Calculations on amorphous Ge44Si13S30Te13 with r²SCAN+rVV10 (remark: a learned potential made the glass; this method failed its lab check; its conductivities tend to be low) yield a Allen-Feldman thermal conductivity at 300 K of 0.221 W/(m K) and a thermal diffusivity at 300 K of 0.154 mm²/s.

With r²SCAN+rVV10, we obtain for a-Ge₄₄Se₆Te₅₀ (remark: a learned potential made the glass; this method failed its lab check; its conductivities tend to be low) a Allen-Feldman thermal conductivity at 300 K of 0.161 W/(m K) and a thermal diffusivity at 300 K of 0.123 mm²/s.

With r²SCAN+rVV10, we obtain for a-Ta₀.₈Al₀.₁₂Nb₀.₀₈O₂.₃₈ (remark: a learned potential made the glass; this method failed its lab check; its conductivities tend to be low) a Allen-Feldman thermal conductivity at 300 K of 0.666 W/(m K) and a thermal diffusivity at 300 K of 0.306 mm²/s.

With r²SCAN+rVV10, we obtain for a-Si₀.₈₂Al₀.₁₈O₁.₉₁ (remark: a learned potential made the glass; this method failed its lab check; its conductivities tend to be low) a Allen-Feldman thermal conductivity at 300 K of 0.942 W/(m K) and a thermal diffusivity at 300 K of 0.556 mm²/s.